Computed values

According to r2SCAN meta-GGA, Y5Si3 in I4/mcm, tetragonal has an Y 4d orbital occupancy per atom of 2.1, a band center ε_4d − E_F of occupied Y states of -1.96 eV, a Si 3p orbital occupancy per atom of 3.2 and a band center ε_3p − E_F of occupied Si states of -2.28 eV.